First-principles data

HSE06 predicts that TaZn8 in I4/mmm (remark: doubtful: it includes the strain energy of another functional's geometry) has an E_f of 0.1 eV/atom.

LDA predicts that a neutral S vacancy (site 6 of 6) in MgCd4HgS6 in Cm (36-atom cell, from the pure elements) (remark: doubtful: it includes the strain energy of another functional's geometry) has an E_f of 3.1 eV.

SCAN+rVV10 gives a neutral Al-on-Si antisite defect (Al(Si)) in CoAl6Si2 in P31m (27-atom cell) a D(E) averaged from about 0.4 eV below to about 0.4 eV above EF of 0.254 states/eV per atom.

SCAN gives I on a lattice site (I(Se)) in selenium in Pm-3m (1 in 32) (remark: doubtful: it includes the strain energy of another functional's geometry) a substitution energy of 0.5 eV.

GW (G0W0@r2SCAN) predicts that a substitutional Bi impurity at the Ca site (Bi(Ca)) in monocalcium aluminate in P21/m (1 in 4) (remark: doubtful) has a calculated largest gap near EF of 2.756 eV.

vdW-DF2 predicts that a (11-20) film of SrNiSi2 (about 10 Å thick (on the ordered crystal's own axes), with Pt for the outermost Ni) (remark: doubtful) has a D(E) averaged from about 0.2 eV below to about 0.2 eV above EF of 0.400 states/eV per atom.

BLYP predicts that SnZn2Sb2 in I4cm (remark: doubtful: it includes the strain energy of another functional's geometry) has an E_f of 0.2 eV/atom.

HSE06 gives a substitutional Ru impurity at the Ta site (Ru(Ta)) in M'-yttrium tantalate (1 in 4) (remark: doubtful: it includes the strain energy of another functional's geometry) a substitution energy of 7.8 eV.

optB88-vdW predicts that a (110) slab of La2RhSn4 in Amm2 (8.1 Å film) (remark: doubtful: it includes the strain energy of another functional's geometry) has a surface energy σ of 1.0 J/m^2.

PBEsol gives the (100) surface of Fe2MnGeN in I4/mcm (5.1 Å film) (remark: not the ground state) a work function Φ of 4.3 eV.

PBEsol gives a (001) slab of SrIr4Ga2Ge4 (about 9 Å thick (on the ordered crystal's own axes), with Pb for the outermost Ge) a work function Φ of 4.3 eV.

HSE06 predicts that the (010) surface of MgCd2STe2 in Cm (6.6 Å film) has an E_vac − E_CBM of 3.4 eV.

PBEsol gives a substitutional Ag impurity at the Al site (Ag(Al)) in MnFe2Al in Fm-3m (1 in 8) (remark: not the ground state) a D(E) averaged from about 0.4 eV below to about 0.4 eV above EF of 1.121 states/eV per atom, an electron spin polarization in an energy window around EF of 60.95 %, a total spin moment ms of the cell of 14.92 μ_B and a maximum atom-resolved spin moment of 2.220 μ_B.

PBEsol predicts that Mg2Hg2Zn3S7 in Cm has a harmonic average of the effective mass of holes over crystal directions of 0.403 m_e.

LDA predicts that RhPdCuIn in F-43m has a D(E) averaged from about 0.4 eV below to about 0.4 eV above EF of 0.325 states/eV per atom.

r2SCAN predicts that Al substituting for Zn in Zn3N2 in Ia-3 (1 in 24) (remark: doubtful) has a substitution energy of -1.7 eV.